r2SCAN+rVV10 run on rhombohedral Sc₂CoO [R3̄m] finished: density of states within about 0.2 eV of the Fermi energy = 0.691 states/eV per atom, mean Fermi velocity ⟨v_F⟩ = 2.997 10⁵ m/s
r²SCAN run on cubic SrSiS₃ [Pm3̄m] finished: density of states within about 0.2 eV of the Fermi energy = 0.376 states/eV per atom, shear modulus (VRH average) = 42.12 GPa, VRH-averaged elastic modulus E = 106.4 GPa, second-order elastic constant C11 = 120.0 GPa, second-order elastic constant C12 = 52.49 GPa, second-order elastic constant C44 = 48.87 GPa
vdW-DF3-opt2 run on monoclinic Cd₂ZnCo₂La₄ [Pm], (001) plane strained biaxially by +3% finished: density of states within about 0.2 eV of the Fermi energy = 0.822 states/eV per atom
PBEsol run on rhombohedral WV₃Ta₂ [R3̄m], (112̄0) plane strained biaxially by +2% (remark: doubtful: the average over energy may be far from the value at the Fermi level itself, and can even change the other way) finished: density of states within about 0.2 eV of the Fermi energy = 0.536 states/eV per atom
WC run on KLaSb [Imm2], at 6 GPa finished: density of states within about 0.2 eV of the Fermi energy = 0.641 states/eV per atom
HSE06 run on Ti4W5 [I4/mmm] finished: density of states within about 0.2 eV of the Fermi energy = 0.867 states/eV per atom
HSE06 run on tetragonal FeHfBC [P4/nmm], (001) plane strained biaxially by +4.5% (remark: not the ground state) finished: density of states within about 0.2 eV of the Fermi energy = 0.298 states/eV per atom, spin polarization P close to the Fermi level = 0.20 %, maximum local spin moment = 2.245 μB
PBEsol run on W2Ti [Cmcm], on the lattice of W2Mo finished: density of states within about 0.2 eV of the Fermi energy = 0.881 states/eV per atom
PBEsol run on rhombohedral Au₃Co₃Fe [R3m] finished: density of states within about 0.2 eV of the Fermi energy = 1.195 states/eV per atom, spin polarization P close to the Fermi level = -74.90 %, maximum local spin moment = 2.712 μB
LDA run on orthorhombic Ag₂Cu₃Ru₄ [Imm2], at p = 8 GPa finished: density of states within about 0.2 eV of the Fermi energy = 0.912 states/eV per atom
HLE17 run on tetragonal Sn₄SSeTe₂ [P4/mmm], in the unit cell of Ge₄SSeTe₂ finished: density of states within about 0.2 eV of the Fermi energy = 0.068 states/eV per atom
r2SCAN+rVV10 run on SnWMoS6 [P3m1] finished: density of states within about 0.2 eV of the Fermi energy = 0.263 states/eV per atom